When W3MoSe4Te4 (Cm) is calculated with rev-vdW-DF2, the formation energy is -0.3 eV per atom.